crystal & symmetry & system & theory & result \\
\hline
ordered In$_{0.75}$Al$_{0.25}$As(11-20) & P3m1 & 8.4 Å thick film & optPBE-vdW & electron affinity 4.18 eV \\
CoAu$_5$ & - & (101)-oriented slab, roughly 11 Å in thickness, a {331} face of the cubic parent, outermost gold substituted with silver & HSE12 & density of states within about 0.2 eV of the Fermi level 0.250 states/eV per atom; spin polarisation near the Fermi level -8.24 %; largest spin moment on one atom 2.496 μB \\
ordered Zr$_{0.5}$Hf$_{0.5}$SiBi & P4mm & - & PBEsol & volume 20.8 Å³ per atom \\
TiMnO$_4$(100) & I-4m2 & 5.6 Å thick film & r²SCAN & surface energy 0.99 J/m² \\